According to PBE, VMoSSeTe2 (space group P3m1, no. 156) (1 + 1 superlattice) has a N(E) within ~0.4 eV of E_F of 0.303 states/eV per atom, a spin polarization ratio near the Fermi energy of -27.87 % and a max. atomic spin moment m_s of 1.042 μB.

At the rev-vdW-DF2 level, Sn4SSe2Te (space group Pm, no. 6) shows a calculated band gap of 0.49 eV.

At the PBE+rVV10L+U level, a sheet of MnBi2Te4 (two layers, turned 180°, Te over Te) shows a magnetic moment per atom of 0.71 μ_B/atom.

At the LDA level, CdZnSeS (space group R3m, no. 160) shows a volume per atom of 22.9 Å³/atom.

At the PBEsol level, HfZrPd2Sn2 (space group P-4m2, no. 115) (2 + 2 superlattice) (remark: doubtful) shows an electron effective mass m* of 0.50 m0.

According to PW91, a sheet of SnBiSbTe4 (two layers, parallel, Te over Te) has an E_vac − E_VBM of 4.80 eV.

According to PBEsol, Zn3S2Se (space group R3, no. 146) has an electron effective mass m* of 0.15 m0.

At the PBEsol level, a sheet of hafnium(IV) telluride (two layers, parallel, Te over Te) shows a N(E) within ~0.2 eV of E_F of 0.273 states/eV per atom.

According to PBEsol, ordered W0.5Mo0.5N (space group P63/mmc, no. 194) has a N(E) within ~0.4 eV of E_F of 0.364 states/eV per atom.

At the PBEsol level, ordered Ta0.5Nb0.5C (space group P-6m2, no. 187) shows a N(E) within ~0.4 eV of E_F of 0.745 states/eV per atom.

According to PBEsol, Fe2PdPtNi4 (space group Pm, no. 6) (2 + 2 superlattice) has a volume per atom of 11.9 Å³/atom.

According to HSE06@PBE, a sheet of tungsten(IV) sulfide (two layers, parallel, S over W) (remark: doubtful) has an E_vac − E_VBM of 5.49 eV.

According to rev-vdW-DF2, MoSTe (space group P63mc, no. 186) has a calculated band gap of 0.39 eV.

According to PBE0, scandium orthotantalate (space group Cmmm, no. 65) has a calculated band gap of 4.89 eV.

According to vdW-DF, GeSi2 (space group I41/amd) has a heat of formation of 0.04 eV/atom.

According to r2SCAN, NiAs-type chromium(II) telluride (space group P63/mmc, no. 194) has a magnetic moment per atom of 1.95 μ_B/atom. Experiment gives it a saturation moment per atom of 1.23 μB (B8_1 (NiAs type), given as 2S).

At the PBE+D3(BJ) level, a sheet of indium(II) telluride (two layers, turned 180°, Te over Te) shows an E_vac − E_VBM of 5.18 eV.

At the PBEsol level, ordered Si0.5Ge0.5O2 (space group F-43m, no. 216) (1 + 1 superlattice) shows a volume per atom of 18.9 Å³/atom.

According to PBE, ordered In0.5Al0.5N (space group P3m1, no. 156) has an a-axis lattice constant of 3.336 Å, a unit cell dimension c of 5.494 Å, a theoretical density of 5.324 g/cm^3, a mean distance to the closest neighbouring atom of 1.969 Å and a mean Al–neighbor distance (4 nearest neighbors) of 1.973 Å.

According to HSE06@PBE, half-Heusler HfPdSn has a calculated band gap of 0.49 eV.

At the LDA level, a sheet of InSe (two layers, turned 180°, Se over Se) shows a calculated smallest direct gap of 1.089 eV.

At the PBEsol level, FeW (space group Pm-3m, no. 221) (1 + 1 superlattice) shows a Hill Young's modulus E_H of 174.1 GPa and a VRH Poisson's ratio of 0.395.

At the PET-OMat-S (machine-learned potential) level, Ru4CuNi (space group P-3m1, no. 164) (2 + 2 superlattice) shows a heat of formation of 0.17 eV/atom.

At the HSE03 level, a sheet of cadmium dichloride (two layers, parallel, Cl over Cd) shows a calculated smallest direct gap of 4.928 eV.